Calculations on a neutral Si vacancy in SrIr2Si2 in I4/mmm (45-atom cell) with r²SCAN yield a mean outward shift of the defect site's first shell of neighbours of 0.058 Å and a largest shift of a host atom of 0.173 Å.